Simulation summary

Calculations on a regular As-As bond with added NH near the interface of Al2O3 on As-terminated GaAs(001) (depth 1.0 Å in the GaAs, upper As-terminated (001) face against Al2O3, interface 1) with HISS (remark: one site in one model; one charge is only metastable; a lower structure may be missing; the passivant doesn't stay bonded at the defect; the defect moves or rebonds away from this site; the same calculation in HSE06 missed its lab check) yield a +1/0 CTL relative to the GaAs VBM of -0.59 eV.